First-principles data

| Compound | Symmetry | Case | Method | Debye temperature from elastic wave velocities [K] | lab value |
|---|---|---|---|---|---|
| Mg5Ag6Al | Immm | - | PBEsol | 295.2 | - |
| Fe2AlSi | P4/mmm | - | r2SCAN | 717.1 | - |
| MgIn2SiO6 | R-3 | - | PBEsol | 592.2 | - |
| Zr10NbW | P-1 | - | PBEsol | 245.3 | - |
| ordered Mg0.8Zn0.2Se0.2Te0.8 | Cm | - | r2SCAN | 211.7 | - |
| GdI3O9 | P21/c | - | r2SCAN | 269.9 | - |
| BaB2HfO6 | R-3 | - | r2SCAN | 399.6 | - |
| Au2CdSiS2Se2 | C2 | - | r2SCAN | 157.3 | - |
| V8CrRe | C2/m | - | PBEsol | 364.1 | - |
| Ta5W2 | C2/m | - | PBEsol | 278.5 | - |
| HfAg | P4/nmm | - | PBEsol | 268.9 | - |
| hexagonal close-packed Al | - | - | LDA | 402.9 | Al (Fm-3m): Debye temperature = 385 K (calorimetric, fit at T near theta/2) |
| In3GaP4 | I-42m | - | BEEF-vdW | 315.9 | - |
| AuPb | P63/mmc | - | PBEsol | 131.3 | - |
| BaSn3S4 | Cmmm | with the lattice vectors of BaPb3S4 | r2SCAN | 254.1 | - |
| Na4Co7O16 | P21 | - | PBEsol | 427.9 | - |
| AlB2-type MgB2 | P6/mmm | - | PBEsol | 1059 | Debye temperature = 750 K (calorimetric, from zero-field background analysis, specific heat) |
| KNa4Cl5 | Immm | - | PBEsol | 287.3 | - |
| Cu2HgSnSeS2Te | Cm | - | r2SCAN | 216.7 | - |
| TiNi3 | P21/m | - | PET-OMat-S (machine-learned potential) | 456.2 | - |
| RaMgSbH | P3m1 | - | PBEsol | 224.7 | - |
| ordered Ga1.5In0.5NAs | Pm | - | MACE-MPA-0 (machine-learned potential) | 293.1 | - |
| AgHfNbC | P2/m | - | PBEsol | 386.3 | - |
| SrInAlS4 | P4/nbm | - | PBEsol | 273.4 | - |